| crystal | symmetry | functional | electron effective mass [m_e] |
|---|---|---|---|
| CaPbCl4 | P4/mmm | r²SCAN | 0.45 |